Within GGA-PBEsol, In3GaN4 (I-42m) is found to have an isotropic shear modulus μ (Hill approximation) of 62.54 GPa, a VRH-averaged elastic modulus E of 164.2 GPa, an elastic stiffness c11 of 193.1 GPa, an elastic stiffness c12 of 122.8 GPa, an elastic stiffness c13 of 123.3 GPa and an elastic stiffness c33 of 190.2 GPa.